Calculated properties

Task: estimate the r2SCAN result for Ba₂MgSeO₆ in Fm3̄m (+2.4% biaxial strain in the (001) plane, other dimensions held).
Answer: 50th-percentile optical transition energy 9.555 eV, energy difference ΔE with respect to the unstrained lattice 11.36 meV/atom and ⟨σ_∥⟩ (tension positive) 6.067 GPa